{"compound": "CaLaPtGe2 (calcium lanthanum platinum germanide)", "space_group": "C2/m", "method": "r2SCAN", "density of states at the Fermi level with spin-orbit coupling [per eV per atom]": 0.43}
{"compound": "LaZr4S8 (lanthanum zirconium sulfide)", "space_group": "R-3m", "method": "r2SCAN", "remark": "metallic, and in good metals electrons carry most of the heat", "Pugh's ductility index (B/G)": 1.56, "vl [km s⁻¹]": 5.14, "transverse wave speed cT [km s⁻¹]": 3.02, "mean acoustic wave velocity [km s⁻¹]": 3.35, "Debye temperature (ΘD) [K]": 344, "minimum phonon thermal conductivity [W/mK]": 0.74}
{"compound": "Zn-In-Ga compound ZnInGa", "space_group": "C2/m", "method": "r2SCAN", "n(Ga 4s) per atom summed over filled states": 1.4, "mean energy of the filled gallium 4s states measured from the Fermi level [eV]": -5.70, "n(Ga 4p) per atom summed over filled states": 2.2, "mean energy of the filled gallium 4p states measured from the Fermi level [eV]": -3.70}
{"compound": "Sc2HfCu4Si4 (scandium hafnium copper silicide)", "space_group": "Immm", "method": "r2SCAN", "n(Sc 3d) per atom summed over filled states": 2.0, "mean energy of the filled scandium 3d states measured from the Fermi level [eV]": -2.62, "n(Hf 5d) per atom summed over filled states": 3.2, "mean energy of the filled hafnium 5d states measured from the Fermi level [eV]": -2.84, "n(Cu 3d) per atom summed over filled states": 9.7, "mean energy of the filled copper 3d states measured from the Fermi level [eV]": -4.12}
{"compound": "LaMgPdAg", "space_group": "R3m", "method": "r2SCAN", "rigidity modulus [GPa]": 24.3, "modulus of elasticity [GPa]": 64.8, "Poisson's ratio": 0.33, "D_calc [g/cc]": 6.82, "bulk modulus (K) [GPa]": 63.5, "universal anisotropy index (5G_V/GR + KV/KR − 6)": 0.10}
{"compound": "Ca4In5Ga2", "space_group": "P2/m", "method": "r2SCAN", "400–700 nm absorption cross section per volume of a sphere in water in the small-particle limit [μm²/μm³]": 22, "700–1350 nm absorption cross section per volume of a sphere in water in the small-particle limit [μm²/μm³]": 3.7}
{"compound": "Ba-Ag-Au-Bi compound Ba2Ag3AuBi4", "space_group": "P-4m2", "method": "r2SCAN+rVV10", "n(Bi 6s) per atom summed over filled states": 1.9, "mean energy of the filled bismuth 6s states measured from the Fermi level [eV]": -11.04, "n(Bi 6p) per atom summed over filled states": 4.0, "mean energy of the filled bismuth 6p states measured from the Fermi level [eV]": -2.64}
{"compound": "Cu13Al3", "space_group": "Amm2", "method": "r2SCAN", "worst-axis resistivity scaling figure of merit ρ0 × λ [×10⁻¹⁶ Ω m²]": 9.64}
{"compound": "Sn4BiSb3", "space_group": "Pm-3m", "method": "r2SCAN+rVV10", "n(Sn 5s) per atom summed over filled states": 1.6, "mean energy of the filled tin 5s states measured from the Fermi level [eV]": -6.84, "n(Sn 5p) per atom summed over filled states": 2.3, "mean energy of the filled tin 5p states measured from the Fermi level [eV]": -3.33, "n(Bi 6s) per atom summed over filled states": 1.7, "mean energy of the filled bismuth 6s states measured from the Fermi level [eV]": -10.95}
{"compound": "Rb2Y2PaTe6 (rubidium yttrium protactinium telluride)", "space_group": "C2/m", "method": "r2SCAN+rVV10", "me* (DOS) [mₑ]": 4.2, "CB effective density of states at room temperature [per cm³]": 2.2e+20, "CB1–CB2 separation within the CBM spin channel [eV]": 0.00, "energy of the opposite-spin conduction band minimum above the CBM [eV]": 0.10, "hole DOS mass mdh [mₑ]": 16, "effective density of states for holes at room temperature [per cm³]": 1.5e+21}
{"compound": "Cs3AgMn2Br8 (cesium silver manganese bromide)", "space_group": "P-3m1", "method": "r2SCAN+U+rVV10 shifted to the HSE06 gap", "n⊥c (λ = 589 nm)": 1.80, "index of refraction along c at a wavelength of 589 nm": 1.84}
{"compound": "K2InCl3 (potassium indium chloride)", "space_group": "Pmmn", "method": "r2SCAN+rVV10", "enthalpy of formation [eV per atom]": -1.84}
{"compound": "La2Pd4AlSi3 (lanthanum palladium aluminum silicide)", "space_group": "P-4m2", "method": "r2SCAN", "Pd–Si nearest-neighbor distance [Å]": 2.48, "Pd–Al nearest-neighbor distance [Å]": 2.52, "La–Pd nearest-neighbor distance [Å]": 3.26}
{"compound": "Te2SeO7", "space_group": "Pmn21", "method": "r2SCAN+rVV10", "hole effective mass along a [mₑ]": 1.1, "effective mass of holes in the c direction [mₑ]": 1.9, "b-axis hole mass mh,b [mₑ]": 4.4}
{"compound": "C12H8N4NiO2", "space_group": "P21/c", "method": "r2SCAN+rVV10", "single-crystal elastic constant C46 [GPa]": 20.2}
{"compound": "Ac2InSbO7", "space_group": "Imma", "method": "r2SCAN shifted to the HSE06 gap", "photon energy hν at the 1 per micron onset of direct absorption [eV]": 3.92, "calculated absorption onset relative to the band gap [eV]": 0.51, "photon energy hν at the 10 per micron onset of direct absorption [eV]": 4.94, "α_dir(589 nm) [per μm]": 0.00, "limiting efficiency of a 0.5-micrometre-thick solar cell based on the direct absorption spectrum [%]": 0.2}
{"compound": "C6H26As2Mn3N8S6", "space_group": "P-1", "method": "r2SCAN+rVV10 shifted to the HSE06 gap", "photon energy hν at the 1 per micron onset of direct absorption [eV]": 3.33, "calculated absorption onset relative to the band gap [eV]": 0.38, "photon energy hν at the 10 per micron onset of direct absorption [eV]": 4.08, "α_dir(589 nm) [per μm]": 0.00, "limiting efficiency of a 0.5-micrometre-thick solar cell based on the direct absorption spectrum [%]": 1.9}
{"compound": "Mn(NO3)2", "space_group": "Pa-3", "method": "r2SCAN+U", "electric field gradient Vzz at Mn [×10²¹ V/m²]": -2.22, "EFG asymmetry (Mn)": 0.00, "absolute value of the nuclear quadrupole coupling constant of manganese [MHz]": 17.7, "highest zero-field quadrupole resonance frequency of the Mn nuclei [MHz]": 5.30, "electric field gradient Vzz at N [×10²¹ V/m²]": -0.72, "EFG asymmetry (N)": 0.00}
{"compound": "C19H14NP", "space_group": "P-1", "method": "r2SCAN+rVV10", "single-crystal elastic constant C44 [GPa]": 4.4, "single-crystal elastic constant C55 [GPa]": 5.5, "single-crystal elastic constant C66 [GPa]": 3.6, "single-crystal elastic constant C14 [GPa]": 2.2, "single-crystal elastic constant C15 [GPa]": -1.5, "single-crystal elastic constant C16 [GPa]": -1.7}
{"compound": "Co-Ni compound Co8Ni3", "space_group": "C2/m", "method": "r2SCAN", "rigidity modulus [GPa]": 98.9, "modulus of elasticity [GPa]": 258, "Poisson's ratio": 0.30, "D_calc [g/cc]": 9.16, "bulk modulus (K) [GPa]": 220, "universal anisotropy index (5G_V/GR + KV/KR − 6)": 1.9}
{"compound": "Rb2(PF6)F2", "space_group": "C2/m", "method": "r2SCAN", "me* (DOS) [mₑ]": 24, "CB effective density of states at room temperature [per cm³]": 3e+21, "CB1–CB2 separation within the CBM spin channel [eV]": 4.60, "energy of the opposite-spin conduction band minimum above the CBM [eV]": 4.62, "hole DOS mass mdh [mₑ]": 21, "effective density of states for holes at room temperature [per cm³]": 2.4e+21}
{"compound": "K2NiRh2O6 (potassium nickel rhodium oxide)", "space_group": "C2/m", "method": "r2SCAN+U", "effective density of states for holes at room temperature [per cm³]": 2.3e+20, "spacing between the uppermost valence band and the next one of like spin [eV]": 0.04, "energy separation between the spin-up and spin-down valence-band maxima [eV]": 0.35}
{"compound": "Ca-Al compound Ca2Al", "space_group": "I4/mmm", "method": "r2SCAN", "calculated band gap [eV]": 0.00}
{"compound": "CsTlTiI6 (cesium thallium titanium iodide)", "space_group": "P312", "method": "r2SCAN+rVV10", "n(Cs 5p) per atom summed over filled states": 6.0, "Cs 5p-band center vs. VBM (occupied states) [eV]": -7.68, "n(Tl 6s) per atom summed over filled states": 1.9, "Tl 6s-band center vs. VBM (occupied states) [eV]": -3.90, "n(Tl 6p) per atom summed over filled states": 1.0, "n(Ti 3d) per atom summed over filled states": 2.6}
{"compound": "trigonal HfMo2O8", "space_group": "P-31c", "method": "r2SCAN+rVV10", "electric field gradient Vzz at Mo [×10²¹ V/m²]": 4.50, "EFG asymmetry (Mo)": 0.58, "absolute value of the nuclear quadrupole coupling constant of molybdenum [MHz]": 2.39, "highest zero-field quadrupole resonance frequency of the Mo nuclei [MHz]": 0.678}
{"compound": "K3Li2PdF9 (potassium lithium palladium fluoride)", "space_group": "P-3m1", "method": "r2SCAN shifted to the HSE06 gap", "n⊥c (λ = 589 nm)": 1.60, "index of refraction along c at a wavelength of 589 nm": 1.63}
{"compound": "MnCoB2 (manganese cobalt boride)", "space_group": "Pmc2_1", "method": "r2SCAN", "450 nm reflectance [%]": 49, "550 nm reflectance [%]": 56, "633 nm reflectance [%]": 58, "650 nm reflectance [%]": 58}
{"compound": "CsSb2F11", "space_group": "P2_1/c", "method": "r2SCAN", "me* (DOS) [mₑ]": 0.98, "CB effective density of states at room temperature [per cm³]": 2.4e+19, "energy separation between the two lowest conduction bands [eV]": 0.18, "hole DOS mass mdh [mₑ]": 32, "effective density of states for holes at room temperature [per cm³]": 4.6e+21, "energy separation between the two highest valence bands [eV]": 0.00}
{"compound": "YCuSnTe3", "space_group": "P21/m", "method": "r2SCAN+rVV10 shifted to the HSE06 gap", "principal refractive index at 589 nm (axis nearly normal to the ab plane)": 4.53, "principal refractive index at 589 nm (8° from a)": 4.41, "refractive index nb at 589 nm": 5.51}
{"compound": "Ca2FePtO6 (calcium iron platinum oxide)", "space_group": "C2/m", "method": "r2SCAN+U", "bulk modulus [GPa]": 172}
{"compound": "MgCdS2", "space_group": "R-3m", "method": "r2SCAN with spin–orbit coupling", "VB spin splitting [meV]": 0.00, "spin-splitting parameter α of the valence band [eV Å]": 0.00, "spin-splitting energy ΔE (CB) [meV]": 0.00, "spin-splitting parameter α of the conduction band [eV Å]": 0.00}
{"compound": "CeThIr2P2 (cerium thorium iridium phosphide)", "space_group": "P-3m1", "method": "r2SCAN", "magnitude of the Ce spin magnetic moment with spin-orbit coupling [μ_B]": 0.44}